DFT results

Compound & Space group & System & Theory & Remark & Result \\
\hline
wurtzite AlN with Hf on 18.8% of the cation sites and compensating vacancies on 6.25% of the cation sites & - & stress-free, one quasi-random Al36Hf9N48 cell, lowest unconstrained path found for polarization reversal in 48 formula units & HSE06 on r2SCAN+rVV10 geometries & not checked against measurements & switching barrier E$_{b}$ 49.6 meV per formula unit \\
anatase TiO2 & I41/amd & S on O's site, in the growth that favours it most, with chemical potentials relative to the elements of -0.67 eV for S and -3.44 eV for O & r2SCAN with HSE06 band edges & an unsure finite-size correction; not checked against measurements & ΔE$_{f}$(q = +6) with the Fermi energy at the VBM -12.10 eV \\
4H-SiC & - & substitutional Li on the Si site, Wyckoff 2a site, 4-fold coordinated by C, mean neighbour distance 1.88 Å & DD-RSH-CAM & a charge may not be stable & emission linewidth at room temperature for hole capture by the -2 charge state 0.42 eV \\
cluster of 6 Cu atoms on α-cristobalite SiO$_{2}$(101) with 4.9 surface Cl per nm² & - & lowest-energy geometry found, no chemical reaction with the support & PBEsol & the same calculation in r2SCAN+rVV10 missed its lab check; the program warned about an electronic state & energy cost of splitting off one atom as an isolated adatom 2.93 eV \\